First-principles data

BEEF-vdW gives Sc7MoN8 (Fmmm) (close pair) an average DOS within approximately ±0.4 eV of the Fermi level of 0.130 states/eV per atom.
DFT (r2SCAN) predicts that a neutral Zn monovacancy (next to 4 Ir and 8 Zn) in IrAu$_{2}$Zn$_{5}$ (C2/m) (32-atom cell, from the pure elements) (remark: doubtful) has an energy of formation of -0.07 eV.
optB86b-vdW predicts that a sheet of HfSn$_{2}$S$_{4}$Se$_{2}$ (C2/m) (1 layer) has an electron band mass of 0.59 m_e.
SevenNet-l3i5+D3(BJ) (machine-learned potential) gives a sheet of CaS$_{2}$O$_{6}$ (R3) (1 layer) a ΔE$_{f}$ of -1.75 eV per atom.
DFT (LDA) gives a neutral Si self-interstitial in Y$_{3}$Ag$_{2}$Si$_{4}$ (C2/m) (27-atom cell) an average DOS within approximately ±0.4 eV of the Fermi level of 0.344 states/eV per atom.
DD-r2SCANH predicts that a neutral O monovacancy (site 2 of 6) in CsP$_{2}$H$_{3}$O$_{6}$ (P-1) (24-atom cell) has a theoretical largest eigenvalue gap in the neighborhood of the Fermi level of 8.940 eV and a theoretical highest occupied to lowest unoccupied eigenvalue gap of 8.940 eV.
r2SCAN+D3(BJ) gives Se$_{5}$S$_{3}$ (P1) a ΔE$_{f}$ of 0.06 eV per atom.
PBEsol+DMFT predicts that the (100) surface of NiTe (I4/m) (4.5 Å film) has a theoretical E$_{gap}$ of 0.00 eV.
r2SCAN+rVV10 gives a Fe-for-vanadium substitution in MoVSe$_{3}$Te (P3m1) (1 in 4) an average DOS within approximately ±0.4 eV of the Fermi level of 0.394 states/eV per atom.
hybrid DFT (HSE06) gives ZrCu$_{2}$Sn (P6$_{3}$/mmc) an average DOS within approximately ±0.2 eV of the Fermi level of 0.156 states/eV per atom.
rev-vdW-DF2 predicts that Al substituting for In in Ti8In2C3N3 (P-3m1) (25% Al) has an average DOS within approximately ±0.4 eV of the Fermi level of 0.348 states/eV per atom.
MACE-MPA-0 (machine-learned potential) predicts that a Mn-for-Ti substitution (site 6 of 6) in Ti$_{2}$CN (P3m1) (1 in 24) has a substitution energy E$_{sub}$ of 3.42 eV.
PBEsol+DMFT gives a sheet of Mg$_{2}$NiBr$_{6}$ (C2/m) (2 layers) a largest screened d-shell local moment in the paramagnetic phase of 1.884 Bohr magnetons and a largest instantaneous d-shell magnetic moment of 1.916 Bohr magnetons.
r2SCAN+D4 gives a neutral N interstitial in In2GaAl3N6 (Pm) (24-atom cell) a net spin magnetic moment per cell of 1 Bohr magnetons and a largest on-site spin moment of 0.413 Bohr magnetons.
optPBE-vdW predicts that a sheet of ScBr$_{2}$I (C2/m) (1 layer) (remark: doubtful: it includes the strain energy of another functional's geometry) has a ΔE$_{f}$ of -1.84 eV per atom.
DFT (r2SCAN) gives a neutral Cu monovacancy in haydeeite (MgH$_{6}$Cu$_{3}$O$_{6}$Cl$_{2}$) (36-atom cell) an average nearest-neighbor outward relaxation at the defect site of 0.186 Å and a largest atomic shift in the host crystal of 0.939 Å.
TASK predicts that a (100) slab of TlHBr$_{2}$ (I4/mcm) (11.0 Å film) has an IP of 6.65 eV.
DFT (r2SCAN) predicts that a Sn-for-Si substitution in Mg$_{2}$Si (Pnma) (1 in 16) has an average DOS within approximately ±0.4 eV of the Fermi level of 0.174 states/eV per atom.
DFT (PBEsol) gives a Ge-for-Si substitution (next to 8 Mo and 2 Si) in tetragonal Mo$_{5}$Si$_{3}$ (1 in 18) an average DOS within approximately ±0.4 eV of the Fermi level of 0.648 states/eV per atom.
TASK predicts that a sheet of Sc2Se3 (R-3m) (1 layer) has a theoretical direct band gap of 2.797 eV. When bulk Sc2Se3 (Fddd) is measured, the band gap is 2.13 eV.
DFT (PBEsol) gives a (100) film of Fr2SnI4 (about 9 Å thick (on the ordered crystal's own axes)) an a-axis lattice constant of 6.139 Å, a lattice constant b of 19.16 Å, a mean nearest-neighbor separation of 3.284 Å and a thickness t measured between outermost atomic centres of 6.308 Å.
vdW-DF3-opt1 gives a (10-10) slab of VMoP$_{2}$ (P-3m1) (10.9 Å film) an average DOS within approximately ±0.2 eV of the Fermi level of 0.667 states/eV per atom.
DFT (PBEsol) gives Ti$_{4}$SnTe$_{8}$ (F-43m) a ΔE$_{f}$ of -0.60 eV per atom.
DFT (r2SCAN) predicts that a (110) slab of Fe$_{2}$Ni$_{3}$Cu (P4/mmm) (3.5 Å film) has a theoretical E$_{gap}$ of 0.00 eV.
rSCAN predicts that TiV3In2 (Amm2) (remark: doubtful: it includes the strain energy of another functional's geometry) has a ΔE$_{f}$ of -0.01 eV per atom.
DFT (LDA) predicts that Cr$_{3}$W (C2/m) has an average DOS within approximately ±0.4 eV of the Fermi level of 0.795 states/eV per atom.
DFT (r2SCAN) gives neutral Ag on the Au site (next to 8 Au and 4 Cu) in Au$_{5}$Ag$_{2}$Cu (C2/m) (32-atom cell, from the pure elements) an energy of formation of -0.04 eV.
DFT (r2SCAN) predicts that the (100) surface of Lu2Ni2In (P4/mbm) (3.6 Å film) has an average DOS within approximately ±0.2 eV of the Fermi level of 0.643 states/eV per atom.
mBEEF predicts that a B-for-O substitution (site 1 of 2) in tetragonal Pb$_{3}$O$_{4}$ (1 in 16) has a theoretical largest eigenvalue gap in the neighborhood of the Fermi level of 0.370 eV and a theoretical highest occupied to lowest unoccupied eigenvalue gap of 0.370 eV. Measurements on undoped Pb3O4 (red lead, P42/mbc) find a band gap of 2.14 eV.
r2SCAN+rVV10 gives a Zr-for-vanadium substitution (next to 8 Ni and 4 V) in V$_{3}$Ni$_{5}$ (Pbam) (1 in 12) an average DOS within approximately ±0.4 eV of the Fermi level of 1.004 states/eV per atom.
HISS gives a (001) slab of Ru$_{2}$CoAl$_{2}$ (I4/mmm) (7.0 Å film) a magnetic moment per atom of 0.55 μ_B/atom.
HISS predicts that an O-for-S substitution in Ag$_{2}$CdSnS$_{2}$Se$_{2}$ (Fmm2) (1 in 8) has a theoretical largest eigenvalue gap in the neighborhood of the Fermi level of 1.268 eV and a theoretical highest occupied to lowest unoccupied eigenvalue gap of 1.268 eV.